Calculated properties

According to r2SCAN+rVV10, ordered Hg0.5Zn0.5Te in P-4m2 has a heat of formation of -0.34 eV per atom.